First-principles data

* Pt(111)/Pca2_1-Hf0.5Zr0.5O2(111)/Pt(111) junction in short circuit, 6 cation planes thick, ordered alloy, fcc Pt strained to fit the film, abrupt single-domain model, polarization counted from cubic fluorite, with 1/2 H added for each outermost cation at its top interface, polarized toward the top interface: PBEsol on r²SCAN+rVV10 geometries (remark: not checked against measurements; an electrode reconstructed; an electrode reconstructed in the reference capacitor) change in electron barrier height at the top interface relative to the stoichiometric interface -0.22 eV
* NiSi [Pnma], Pt migration by the vacancy mechanism, starting from Pt on Si's site and a vacancy of Si, whose lowest pair has Pt moved to Ni's site, axes b < a < c: PBEsol on r²SCAN geometries (remark: not checked against measurements; may not be converged with the cell's size; the host rearranges differently round the pair and the lone vacancy) impurity–vacancy binding energy (positive if attractive) 0.56 eV